Calculated properties

HSE06 hybrid DFT predicts that NbPd6Cu (Cmmm) (P4/mmm order) has a density of states within about 0.4 eV of the Fermi level of 0.509 states/eV per atom.
GAM predicts that monoclinic CoAg3Au2Sn8 (Pm, #6) has a density of states within about 0.4 eV of the Fermi level of 0.447 states/eV per atom.
SCAN+rVV10 predicts that tetragonal Rh2AgGe (P4/mmm, #123) (P4/mmm ordering, 33% unlike pairs) has a density of states within about 0.4 eV of the Fermi level of 0.460 states/eV per atom.
DFT (PBEsol) predicts that orthorhombic InB6N4As3 (Imm2, #44) (biaxially strained by -0.8% in the (010) plane) has a density of states within about 0.4 eV of the Fermi level of 0.085 states/eV per atom, an energy relative to the unstrained cell of 1.969 meV/atom and a mean in-plane stress, positive in tension of -3.779 GPa.
SCAN predicts that tetragonal Pd2AuTl (P42/mmc, #131) has a density of states within about 0.4 eV of the Fermi level of 0.365 states/eV per atom.
r2SCAN meta-GGA predicts that Y7In2Se3 (C2/m) (+3% biaxial strain in the (001) plane, other dimensions held) has a density of states within about 0.4 eV of the Fermi level of 0.788 states/eV per atom, an energy relative to the unstrained cell of 18.72 meV/atom and a mean in-plane stress, positive in tension of 3.484 GPa.
r²SCAN+rVV10 gives Ir4Rh2NiAl7 (C2/m) a density of states within about 0.4 eV of the Fermi level of 0.340 states/eV per atom.
DFT (PBEsol) predicts that tetragonal In2AlSe4 (I-4, #82) has a density of states within about 0.4 eV of the Fermi level of 0.271 states/eV per atom and an energy relative to the I-42m order of 14.88 meV/atom.
DFT (PBEsol) predicts that Pt5Ni7 (C222) has a density of states within about 0.4 eV of the Fermi level of 1.468 states/eV per atom, a spin polarisation near the Fermi level of -48.45 %, a largest spin moment on one atom of 0.773 μB and an energy relative to the P2 structure of 16.75 meV/atom.
DFT (PBEsol) predicts that VW4C3 (I4/mcm) has a density of states within about 0.4 eV of the Fermi level of 0.472 states/eV per atom.
rev-vdW-DF2 gives monoclinic Pd2TeSe3 (Pc, #7) (biaxially strained by -0.75% in the (010) plane) a density of states within about 0.4 eV of the Fermi level of 0.582 states/eV per atom, an energy relative to the unstrained cell of 0.680 meV/atom and a mean in-plane stress, positive in tension of -0.617 GPa.
HISS+SOC gives monoclinic Nb8Ni3Pt (C2/m, #12) a density of states within about 0.4 eV of the Fermi level of 0.600 states/eV per atom.
DFT-LDA predicts that orthorhombic Mg3HfTi2Ag6 (Cmmm, #65) has a density of states within about 0.4 eV of the Fermi level of 0.845 states/eV per atom, a spin polarisation near the Fermi level of 0.27 % and a largest spin moment on one atom of 0.068 μB.
r2SCAN meta-GGA predicts that WCrO6 (P4/nmm) (on the lattice of WMoO6) has a density of states within about 0.4 eV of the Fermi level of 0.153 states/eV per atom.
N12 predicts that rhombohedral Sb3InTe6 (R-3m, #166) (R-3m ordering, 17% unlike pairs) has a density of states within about 0.4 eV of the Fermi level of 0.195 states/eV per atom.
HSE06 hybrid DFT gives orthorhombic LaCe2Fe3Ge9 (Fmm2, #42) (biaxially strained by +1.5% in the (001) plane) a density of states within about 0.4 eV of the Fermi level of 0.458 states/eV per atom.